{"formula": "ZrPd₃Au₂", "sg": "No. 65", "case": "+2% equibiaxial strain in (001)", "xc": "DFT (r2SCAN)", "atomic volume [A^3/atom]": 17}
{"formula": "SrMoIr", "sg": "No. 129", "xc": "DFT (PBEsol)", "atomic volume [A^3/atom]": 24}